First-principles data

Calculations on an In atom (neighbours O at 2.06, 2.12, 2.15, 2.19 and 2.38 Å; nearest metal Ga at 3.06 Å; 5.17 Å from the defect) at an O vacancy (charge +1; the missing O was bonded to 2 In, 1 Ga and 1 Zn; nearest metals In at 2.1 Å, In at 2.2 Å, Ga at 2.4 Å, Zn at 2.5 Å and In at 3.2 Å) in InGaZnO$_4$ (amorphous) with HSE06 on r2SCAN geometries (remark: a learned potential made the glass; this form is never the stable one in HSE06) yield a spin-up minus spin-down s-electron count in the atomic PAW sphere of 0.002 electrons, a n$_p$↑ − n$_p$↓ within the atomic PAW sphere of 0.001 electrons and a spin-up minus spin-down d occupation in the atom's PAW sphere of 0.000 electrons.